Calculated properties

| crystal | system | functional | remark | free energy of the pre-reaction complex with respect to the isolated reactants at 25 °C [kJ/mol] | free energy barrier measured from the isolated reactants at 25 °C for forming Ge–O and breaking Ge–H with 2 H transfers [kJ/mol] | ΔG(separated reactants → product complex) at 25 °C [kJ/mol] |
|---|---|---|---|---|---|---|
| aqueous cleavage of the Ge-H bond of GeH2(GeH3)-H (a cluster model of germanium) by acid hydrolysis with H3O⁺ | direct reaction in 1 M etchant without forming an adduct, 3 extra explicit solvent waters | PBE0-D3(BJ)/SMD//B3LYP-D4 | this method missed its lab check | 27.1 | 140.2 | 33.4 |